Simulation summary

ZnO(10-10) (wurtzite, clean surface), C atom (in C4H10AlO; bonded to 3 H and C; one of 2 alike) of the adsorbed product of the step AlMe2(OiPr) → AlMe(OiPr)* + Me*, coverage = 0.75/nm2 by HSE06 ΔSCF on r2SCAN+rVV10 geometries (remark: not checked against measurements; the product may have lower forms) -> core-level C 1s binding-energy shift (relative to C bonded to 3 H and C in gaseous AlMe2(OiPr)) -0.54 eV
Cu(111): cyclo[CCH(O)CHCHCH]* → cyclo[C(O)CCHCHCH]* + H* by rev-vdW-DF2 (remark: not checked against measurements) -> reaction energy (each species adsorbed separately) -0.24 eV
one adsorbed Fe atom on an W(100) substrate by DFT (PBEsol) (remark: the same calculation in r2SCAN+rVV10 missed its lab check on metal adatoms) -> adsorption energy from the free atom (negative if bound) -5.651 eV
adsorbed Zr monomer at a type-B step (triangular microfacet) on Pd(111) by transition-state theory on RPBE with PBEsol's prefactor (remark: the same calculation in r2SCAN+rVV10 missed its lab check on barriers; the search for paths was incomplete; the adatom is metastable, as it's lower once it enters or rearranges the surface; a saddle lies slightly off the traced path; the slab's magnetism may be an artefact) -> rate per path of descending the step by a hop (25 °C) 4.5e-09 s⁻¹, rate per path of descending the step by a hop (100 °C) 5.9e-05 s⁻¹, rate per path of descending the step by a hop (250 °C) 2.9 s⁻¹, rate per path of descending the step by a hop (400 °C) 1200 s⁻¹
the transition state of the gas-phase silylation Pt(CH3)2(cod) + Si2Cl6 → Pt(SiCl3)(CH3)(cod) + SiCl3CH3, singlet path, step 1 of 2; cod: 1,5-cyclooctadiene by ωB97X-D3(BJ) -> Pt-C distance (bond that the reaction breaks) 2.08 Å, Pt-C Mayer bond order (bond that the reaction breaks) 0.99, Si-Si distance (bond that the reaction breaks) 2.54 Å, Si-Si Mayer bond order (bond that the reaction breaks) 0.73, Pt-Si distance (bond that the reaction forms) 2.36 Å, Pt-Si Mayer bond order (bond that the reaction forms) 0.69
β-Ga2O3 (C2/m), Li on Ga's site, charge -1, spin 1/2, on the Ga site with 4 O at a mean 1.84 Å, about Cs symmetry, nucleus: Ga with 4 O at 1.83 to 1.86 Å, 4.27 Å from the atom with the most spin by r2SCAN on HSE06 geometries -> quadrupole coupling eQVzz/h of ⁶⁹Ga 15.1 MHz, net spin on the atom (in its Voronoi cell) -0.001 electrons
short-circuited Pt(001)/PbTiO3(001)/Pt(001) capacitor with a tetragonal P4mm film, 17-cation-plane film, PbO-ended, fcc Pt epitaxially strained to the film, abrupt interfaces, one polar domain, outermost cation layer at the top interface 100 % Ba by RPBE on r2SCAN+rVV10 geometries (remark: not checked against measurements; carriers spilled into the film in r2SCAN+rVV10, so barriers and fields reflect a pinned band edge, not the interface; such voltages were far off in lab checks, mostly with the wrong sign) -> built-in voltage (top electron barrier minus bottom, at zero displacement field) -0.37 V
hydroxylated Al2O3(0001) of the α phase, with 15.3 bridging OH groups per nm², reaction O-H* + Ti(C5Me5)(OMe)3 → O-Ti(C5Me5)(OMe)2* + MeOH (first ligand exchange), 1.37 nm² surface cell by RPBE//r2SCAN+rVV10 (remark: r2SCAN+rVV10 missed its lab check on barriers; other bonds change too) -> reverse barrier (from the adsorbed products) 0.91 eV
the reaction HI* + F* → HF* + I* on Ru(0001) precovered with 11.8 F per nm², 1.02 nm² cell by r2SCAN+rVV10//rev-vdW-DF2 (remark: the same calculation in rev-vdW-DF2 missed its lab check on clean surfaces' barriers; an adsorbed state may be short-lived; the barrier may be far too high, as the top wasn't joined to the reactant; a lower path, on which other bonds change too, may exist; no saddle, as the path falls straight to the products) -> energy of the proposed path's top above the separately adsorbed products 2.27 eV
a-In–Ga–Zn–O with cation ratio In:Ga:Zn = 1:2:1, O atom (neighbours Ga at 1.81 Å (which has 5 O), Zn at 1.93 Å (4 O), In at 2.15 Å (5 O); 2.72 Å from the defect) at an O vacancy holding two H (charge 0; as two H on metals; the missing O was bonded to 2 In, 1 Ga and 1 Zn; nearest metals Zn at 2.1 Å, In at 2.2 Å, Ga at 2.3 Å, In at 2.4 Å and In at 3.3 Å) by r2SCAN ΔSCF (remark: not checked against measurements; a learned potential made the glass) -> core-level O 1s binding-energy shift (relative to its element's mean in the defect-free film) -0.59 eV
O vacancy–N complex in the interface region of SiO2 on Si(001), model no. 3, z = 0.3 Å into Si, with z = 0 at interface 1 by HISS (remark: one site in one model; includes a wider rearrangement of the stack; its depth differs with its charge; the same calculation in HSE06 missed its lab check) -> transition level above valence band of Si (+1/-1) 0.75 eV
GaN(0001) with 75 % F coverage relative to top-layer Ga, ligand transfer F* + TiCl4 → Cl* + TiFCl3, which hands Cl to a top Ga atom (originally bonded to 3 N and 3 F), surface unit cell of 1.40 nm² by ωB97M-V//r2SCAN+rVV10 (remark: r2SCAN+rVV10 missed its lab check on barriers; a higher saddle may lie on the way; a lower path may exist; other bonds change too; the polar slab has an unscreened field; the saddle may be that of another motion) -> activation barrier (from the adsorbed state) 0.56 eV, transition-state energy (relative to the separated reactants) -2.02 eV, reverse barrier (from the adsorbed products) 0.08 eV
α-quartz SiO2 (P3221), Mg on Si's site next to a vacancy of O, net spin 0 μB at charge 0 and 1 μB at charge -1, in a metastable form at charge -1 by r2SCAN meta-GGA (remark: one vibration describes it poorly; such values missed their lab check) -> Huang Rhys factor (charge 0, from the geometry of charge -1) 82, effective phonon energy (charge 0, along the 0/-1 configuration coordinate) 31 meV, effective phonon energy (charge -1, along the 0/-1 configuration coordinate) 18 meV, emission width at 0 K (hole capture at charge -1) 0.53 eV
Ru2Al3 (I4/mmm), vacancy-mediated tantalum diffusion, substitutional on the Al site, paired with an Al vacancy, chemical potentials limited by the elemental phases or spontaneous vacancy formation, competing compounds neglected by optB86b-vdW on r2SCAN geometries (remark: the same calculation in r2SCAN missed its lab check; a lower, disordered structure isn't counted; diffusion in real samples may be far faster) -> activation energy of diffusion with equilibrium vacancies (Ru-rich) 3.19 eV, activation energy of diffusion with equilibrium vacancies (Al-rich) 4.30 eV
reaction MoCp2* → Mo(cyclo[CCHCHCHCH])(Cp)* + H* on Mo/Si-terminated tetragonal MoSi2(110) by RPBE//rev-vdW-DF2 -> activation barrier from the adsorbed reactant 0.45 eV
amorphous In-Ga oxide (In:Ga = 2:1), 24 Ga atoms, defect-free, quenched sample 4 by r2SCAN with semicore states (remark: such values missed their lab check; a learned potential made the glass) -> mean size of the quadrupole coupling C_Q of ⁷¹Ga (over all) 19.7 MHz, mean size of the quadrupole coupling C_Q of ⁷¹Ga (over the 7 bonded to 4 O) 21.5 MHz, mean size of the quadrupole coupling C_Q of ⁷¹Ga (over the 16 bonded to 5 O) 19.4 MHz
lithium tantalate (LiTaO3) (R3c), isostructural with LiNbO3, stretched biaxially to equal strains in the (0001) plane, thickness free to change by r2SCAN meta-GGA -> lowest phonon frequency (over a small supercell's wavevectors without the translations, negative if imaginary, at 4% biaxial strain) 3.53 THz, lowest phonon frequency (over a small supercell's wavevectors without the translations, negative if imaginary, at 6% biaxial strain) 2.92 THz
diamond cubic silicon, substitutional rhodium atom, q = -1, without phonon-carrier scattering by r2SCAN + T-matrix and Boltzmann transport (remark: this method missed its lab check on dopants that give free carriers; rough, as it's largely extrapolated to long waves; rough, as its electronic state depends on the k-points; its structure depends on the supercell's size) -> lattice thermal conductivity at 300 K (1e21 defects/cm³) 12.9 W/(m K)
Hf(HN(CH3)2)CpN adsorbed on Hf/N-terminated HfN(100) by rev-vdW-DF2 -> longest Hf-C bond length within the adsorbate 2.67 Å, longest C-C bond length within the adsorbate 1.44 Å
perovskite SrZrO3 with 2 substitutional Nb_Zr and 1 V_Sr in 8 formula units, lowest-energy configuration found, zero stress, space group P1 by DD-PBE0 on r2SCAN+rVV10 geometries (remark: not checked against measurements) -> calculated band gap 5.0 eV
clean TiN(100), band of the rock of CH3 bonded to Si (mixed with the antisymmetric Si-C stretch of CH3 bonded to Si; the 2nd highest in wavenumber of 3 such; one mode per cell) at the reacting site after the step SiMe3Cl → SiMe3* + Cl*, 1.2 nm² supercell by r2SCAN+rVV10 (remark: such values missed their lab check in r2SCAN+rVV10; the product may have lower forms) -> harmonic wavenumber 744 cm-1
HZO (HfZrO4) (Pc), oxygen-site vacancy next to a gallium-on-hafnium substitution, at an O site coordinated by 2 Hf and 1 Zr (mean distance 2.11 Å), magnetic moment 0 μB in charge state -1 and 1 μB in charge state -2 by HSE06 hybrid DFT (remark: the host also self-traps holes; such values missed their lab check) -> emission width at 0 K (hole capture at charge -2) 0.42 eV
amorphous In-Ga-O with In:Ga = 3:1, In atom (bonded to 5 O at 2.08 to 2.19 Å), quenched sample no. 5, free of defects by LAK on r2SCAN geometries (remark: such values missed their lab check, which had only other elements; a learned potential made the glass) -> quadrupole coupling C_Q of ¹¹⁵In 211 MHz
a-In–Ga–Zn–O with cation ratio In:Ga:Zn = 3:2:1, Zn atom (bonded to 4 O; 2.53 Å from the defect) at interstitial H (charge +1; as a hydroxyl; nearest metals Ga at 2.3 Å, Zn at 2.5 Å, Ga at 2.7 Å, In at 2.7 Å and Ga at 3.0 Å) by r2SCAN meta-GGA (remark: not checked against measurements; a learned potential made the glass; without the cell's charged background, about 0.2 eV higher per unit of positive charge; with the core hole its sign may differ) -> initial-state Zn 1s binding-energy shift (relative to its element's mean in the defect-free film) 0.43 eV, initial-state Zn 1s binding-energy shift (relative to the same atom without the defect) 0.12 eV